compound  symmetry  system  theory  result
CoPtW2  #139  -  DFT-r2SCAN  density of states within about 0.2 eV of the Fermi energy 0.657 states/eV per atom; average v_F 4.969 10⁵ m/s
Sc2MoGa5  I4mm  (100) surface, 15.3 Å film  r²SCAN+SOC  density of states within about 0.2 eV of the Fermi energy 0.450 states/eV per atom